gaseous Ge(dmamp)2, name: bis(1-dimethylamino-2-methyl-2-propoxo)germanium / G0W0@ωB97X-D3(BJ)//ωB97X-D3(BJ) / binding energy of occupied level 19, counted from the highest, with levels of like energy grouped: 16.4 eV / binding energy of occupied level 20, counted from the highest, with levels of like energy grouped: 16.9 eV / binding energy of occupied level 21, counted from the highest, with levels of like energy grouped: 17.8 eV / binding energy of occupied level 22, counted from the highest, with levels of like energy grouped: 18.1 eV / binding energy of occupied level 23, counted from the highest, with levels of like energy grouped: 19.8 eV
gaseous SnF2Br, name: bromodifluorotin / binary-encounter-Bethe (BEB) theory on G0W0 levels//ωB97X-D3(BJ) (remark: not checked against measurements) / electron energy at the peak of the ionisation cross section: 78 eV
amorphous phase of In-Ga-Zn-O with 3:2:1 cation stoichiometry, O atom (bonded to 2 In and 1 Ga at 1.86 to 2.18 Å), defect-free, quenched sample 5 / DFT-r2SCAN (remark: such values missed their lab check; a learned potential made the glass) / ¹⁷O quadrupolar coupling constant C_Q: 2.85 MHz / EFG tensor asymmetry: 0.75
hydroxylated, reconstructed tetragonal SrTiO₃(001) with a SrO termination, twofold Sr-bridging OH and lattice OH, after adsorbing 1.7 HCl per nm², reaction HCl(g) → HCl(surface, split or whole), 1.21 nm² cell / RPBE//r2SCAN+rVV10 (remark: not checked against measurements; a rebuilt layer, which a real surface needn't reach) / mean ΔE_rxn from zero up to this coverage: -1.51 eV / mean ΔE_rxn from 0.8 nm⁻² up to this coverage: -1.47 eV
hydroxylated monoclinic HfO₂(1̄11) with terminal and bridging OH densities of 2.3 and 2.3 nm⁻² respectively, band of the Ta-Cl stretch of Cl bonded to Ta (one mode per cell) at the reacting site after the step O-H* + TaCl5 → O-TaCl4* + HCl, 1.3 nm² cell / rev-vdW-DF2 (remark: not checked against measurements; the product may have lower forms) / out-of-plane IR intensity per cell: 43 km/mol
amorphous phase of In-Ga-Zn-O with 2:1:2 cation stoichiometry, Ga atom (neighbours O at 1.91, 1.93, 1.94 and 2.08 Å; H at 1.68 Å; nearest metal In at 2.96 Å; 1.58 Å from the defect) at an O vacancy holding one H (charge 0; as H on metal; the missing O was bonded to 2 In and 1 Ga; nearest metals Ga at 1.6 Å, In at 1.7 Å, Ga at 3.3 Å, In at 3.4 Å and Zn at 3.5 Å) / DFT-r2SCAN (remark: not checked against measurements; a learned potential made the glass; it may ionize in a larger cell; this method's Ga and In couplings were 30 to 70% too small in two measured radicals; the isotropic part lacks core polarization; this form is never the stable one in HSE06) / isotropic hyperfine coupling a_iso of gallium-69: -102 MHz / ⁶⁹Ga principal hyperfine coupling (smallest in magnitude): -89.0 MHz / gallium-69 principal hyperfine parameter A of intermediate magnitude: -109 MHz / ⁶⁹Ga hyperfine tensor eigenvalue of greatest magnitude: -110 MHz
β-Si₃N₄(101̄0) (NH₂: 4.5 nm⁻², NH: 4.5 nm⁻²), etch step (*N)2Si(OH)2 + H2O(g) + H2O(g) → (*N)Si(OH)3 + *NH + H2O(g) (H2O breaking the Si-N back bond, with a second H2O as the proton's relay; once the site has reacted with 1 H2O), 1.32 nm² cell / transition-state theory on HSE06-D3(BJ)//r2SCAN+rVV10 with a CCSD(T) cluster correction (remark: r2SCAN+rVV10 missed its lab check on barriers) / log10 of the forward rate constant (s⁻¹) at 25 °C, starting from the adsorbed reactant: -35.2 / log10 of the forward rate constant (s⁻¹) at 250 °C, starting from the adsorbed reactant: -15.4 / log10 of the forward rate constant (s⁻¹) at 600 °C, starting from the adsorbed reactant: -4.9
near-interface Ga vacancy, Al₂SiO₅ on (0001) GaN, 3.5 Å into the GaN from interface 1, the Ga face, (0001), of GaN against Al2SiO5, at a site bonded to 4 N / HISS (remark: one site in one model; includes a wider rearrangement of the stack; the same calculation in HSE06 missed its lab check) / effective U for charge state 0: -0.50 eV